DFT results

Ir_Si defect 3.4 Å beneath the Si/Ti-terminated (210) surface of TiSi, lattice parameters b < c < a by RPBE on rescaled rev-vdW-DF2 geometries (remark: the same calculation in rev-vdW-DF2 missed its lab check on pure metals) -> substitution energy (Ir taken from solid Ir, Si returned to solid Si) 0.48 eV, segregation energy (from the like site 5.0 Å deep, negative if this site is favored) -0.15 eV
substitutional Sc at a lattice site 1.9 Å below the ferromagnetic Co(0001) surface by RPBE on rescaled rev-vdW-DF2 geometries (remark: the same calculation in rev-vdW-DF2 missed its lab check on pure metals) -> substitution energy (Sc taken from solid Sc, Co returned to ferromagnetic solid Co) 0.19 eV, segregation energy (from the like site 4.0 Å deep, negative if this site is favored) -0.05 eV
Mg substituting for one Rh atom 4.5 Å beneath the stepped Rh(211) surface by RPBE on rescaled rev-vdW-DF2 geometries (remark: the same calculation in rev-vdW-DF2 missed its lab check on pure metals) -> substitution energy (Mg taken from solid Mg, Rh returned to solid Rh) -0.62 eV
V substituting for Ni in amorphous Ni50Zr50, sample mean, one value per site by r²SCAN (remark: not checked against measurements; a learned potential made the glass; only 2 sites gave a value) -> substitution energy (against bulk V and bulk Ni) 1.50 eV
one Nb atom replacing an Ti atom in the topmost plane of the C54-TiSi2(131) surface terminated by both Si and Ti, crystal axes a, b, c in order of increasing length by BEEF-vdW on rescaled rev-vdW-DF2 geometries (remark: the same calculation in rev-vdW-DF2 missed its lab check on pure metals) -> substitution energy (Nb taken from solid Nb, Ti returned to solid Ti) 0.40 eV, segregation energy (from the like site 4.6 Å deep, negative if this site is favored) 0.43 eV
Pd in place of one Ni atom 0.1 Å below the Ni/Si-terminated NiSi(010) surface, axes b < a < c by r2SCAN+rVV10 on rescaled rev-vdW-DF2 geometries (remark: the same calculation in rev-vdW-DF2 missed its lab check on pure metals) -> substitution energy (Pd taken from solid Pd, Ni returned to ferromagnetic solid Ni) -0.40 eV, segregation energy (from the like site 5.0 Å deep, negative if this site is favored) -0.65 eV
substitutional Ga at a lattice site 5.2 Å below the ferromagnetic Ni(100) surface by BEEF-vdW on rescaled rev-vdW-DF2 geometries (remark: the same calculation in rev-vdW-DF2 missed its lab check on pure metals) -> substitution energy (Ga taken from gaseous GaH3 minus 3/2 H2, Ni returned to ferromagnetic solid Ni) -2.35 eV
Ga substituting for one Ru atom at a depth of 2.3 Å in Ru(10-11) by r2SCAN+rVV10 on rescaled rev-vdW-DF2 geometries (remark: the same calculation in rev-vdW-DF2 missed its lab check on pure metals) -> substitution energy (Ga taken from gaseous GaH3 minus 3/2 H2, Ru returned to solid Ru) -1.51 eV, segregation energy (from the like site 4.4 Å deep, negative if this site is favored) 0.17 eV
Ga_Zr in a-Ru50Zr50, sample mean, one value per site by PBEsol on r2SCAN geometries (remark: not checked against measurements; a learned potential made the glass; only 1 site gave a value) -> substitution energy (against bulk Ga and bulk Zr) 0.58 eV
Rh in place of one Mo atom 1.4 Å below the Mo(100) surface by BEEF-vdW on rescaled rev-vdW-DF2 geometries (remark: the same calculation in rev-vdW-DF2 missed its lab check on pure metals) -> substitution energy (Rh taken from solid Rh, Mo returned to solid Mo) 0.48 eV, segregation energy (from the like site 4.6 Å deep, negative if this site is favored) 0.12 eV
Mo in place of one Al atom 2.9 Å below the Al-terminated NiAl(100) surface by BEEF-vdW on rescaled rev-vdW-DF2 geometries (remark: the same calculation in rev-vdW-DF2 missed its lab check on pure metals; the clean slab may be magnetic) -> substitution energy (Mo taken from solid Mo, Al returned to solid Al) 2.18 eV
Na on Ta's site in amorphous Ni50Ta50, mean over sites by r²SCAN (remark: not checked against measurements; a learned potential made the glass; only 2 sites gave a value) -> substitution energy (against bulk Na and bulk Ta) 2.62 eV